Compound & Symmetry & System & Theory & Result \\
\hline
CaSbS3 & Pnma & 121Sb Mössbauer spectrum & DFT (r2SCAN) & antimony isomer shift referenced to InSb -4.03 mm/s; eQV_zz(Sb) 2.60 mm/s; electric field gradient (EFG) Vzz at antimony nuclei -5.94 ×10²¹ V/m²; (Vxx − Vyy)/Vzz at the Sb site 0.03 \\
Ag2PbRuBr8 & P2/m & - & r²SCAN+rVV10 & average volume per atom 28.1 A^3/atom \\
Zn2CuSr & R-3m & - & DFT (r2SCAN) & mean Sr Bader volume 22.2 Å³; mean Cu Bader volume 21.6 Å³; mean Zn Bader volume 21.3 Å³ \\
Nb3LaO9 & P21/m & - & DFT (r2SCAN) & mean La Bader volume 18.0 Å³; mean Nb Bader volume 9.1 Å³; mean O Bader volume 13.9 Å³ \\
Ni3Sr4C5 & C2/m & - & DFT (r2SCAN) & stiffness matrix element C44 29.8 GPa; stiffness matrix element C55 64.7 GPa; stiffness matrix element C66 14.5 GPa; stiffness matrix element C15 -5.2 GPa; stiffness matrix element C25 1.0 GPa; stiffness matrix element C35 -13.8 GPa \\
Ga2Ir2CoMnV2 & P-4m2 & - & DFT (r2SCAN) & interband contribution to ε2 at 3 eV 22; interband contribution to ε2 at 5 eV 11 \\
C4H8MgN2O8S & P-1 & - & r²SCAN+rVV10 & first-neighbor distance r(H–O) 0.97 Å; first-neighbor distance r(C–O) 1.25 Å; first-neighbor distance r(N–C) 1.32 Å; first-neighbor distance r(N–S) 1.62 Å; first-neighbor distance r(Mg–O) 2.04 Å \\
Bi2FeSbO8 & Cmmm & - & hybrid DFT (HSE06) & largest unsigned sphere-projected magnetic moment among iron sites 3.96 μ_B; largest unsigned sphere-projected magnetic moment among oxygen sites 0.12 μ_B \\
C15H13BrO3S & P21 & - & r²SCAN+rVV10 & density-of-states mass of conduction electrons 6.9 m_0; Nc at 300 K 4.5e+20 cm^-3; E_CB2 − E_CB1 0.00 eV; hole effective mass 11 m_0; m*_DOS,h 9.5 m_0; effective density of states for holes at T = 300 K 7.4e+20 cm^-3 \\
Cu2LaRbF8 & I422 & - & hybrid DFT (HSE06) & calculated band gap 5.46 eV \\
Ag2SeO4 & I-42m & - & DFT (r2SCAN) & electric field gradient (EFG) Vzz at silver nuclei 13.2 ×10²¹ V/m²; (Vxx − Vyy)/Vzz at the Ag site 0.00; electric field gradient (EFG) Vzz at selenium nuclei 0.21 ×10²¹ V/m²; (Vxx − Vyy)/Vzz at the Se site 0.00; electric field gradient (EFG) Vzz at oxygen nuclei 16.9 ×10²¹ V/m²; (Vxx − Vyy)/Vzz at the O site 0.35 \\
TiHfSbP & P63mc & - & DFT (r2SCAN) & antimony 5p occupation number per atom 3.6; normalized first moment of the occupied Sb 5p projected density of states about EF -3.07 eV; phosphorus 3p occupation number per atom 3.8; normalized first moment of the occupied P 3p projected density of states about EF -4.25 eV \\